{"compound": "Ru₃Ge₄As₃", "space_group": "Im3̄m, cubic", "method": "r²SCAN", "net moment [μB/atom]": 0.00}
{"compound": "HgGa₂GeAs₄", "space_group": "I4̄2m, tetragonal", "method": "HSE06", "calculated band gap [eV]": 0.43}